First-principles data

## O vacancy with Mg in place of Hf beside it near the interface of amorphous HfO2 on amorphous In2O3, at a depth of 0.6 Å in amorphous In2O3 from interface 1
HSE06 hybrid DFT results
remark: one site in one model; shallow levels aren't counted; a nearby site is lower; a lower state of another sort isn't counted
stable charge with the Fermi level at the VBM of amorphous In2O3: 2 e
stable charge with the Fermi level at the CBM of amorphous In2O3: 0.00 e